- TiTaNbMo3 in Cmm2, No. 35: r²SCAN+rVV10 heat of formation -0.08 eV atom⁻¹